TlPd2S3 in P-3m1 was studied in r²SCAN+rVV10, where its density equals 6.85 g/cm³, its energy above competing phases equals -16 meV/atom and its cohesive energy equals 3.86 eV/atom.
Within r2SCAN, ThCo2B2C in I4/mmm, No. 139 is found to have a density of 9.46 g/cm³, an energy above competing phases of 10 meV/atom, a cohesive energy of 6.32 eV/atom and a states at Fermi level of 0.21 per eV per atom.
K4Zr6SbTe11 in Pm was studied in r2SCAN, where its density equals 4.91 g/cm³, its cohesive energy equals 4.09 eV/atom and its states at Fermi level equals 0.383 per eV per atom.
RaPd2P2 in P4/mmm, No. 123 was studied in r2SCAN, where its density equals 7.60 g/cm³, its energy above competing phases equals -7 meV/atom, its cohesive energy equals 4.13 eV/atom and its states at Fermi level equals 0.21 per eV per atom.